Computed values

a-SiO2 (4.1 OH/nm²), reaction [C2F3O2]* + Ru(EtCp)2 → EtCp* + [C2F3O2]Ru(EtCp) (Ru(EtCp)2 = bis(ethylcyclopentadienyl)ruthenium) at a full inhibitor layer of CF3COOH (bound by CF3COOH + OH* → C2O2F3* + H2O; 3.4 per nm²), less one molecule per cell,, 1.45 nm² supercell, gas pressure 10 Pa
functional: transition-state theory on HSE06-D3(BJ)//r²SCAN+rVV10
remark: not checked against measurements; a higher saddle may lie on the way; from a constrained structure, not a true saddle; one patch of a glass that a learned potential made; the slab has a lower form; with estimated vibrations
log10 of the rate constant of the reaction from the adsorbed state in s⁻¹ (250 °C): -15.6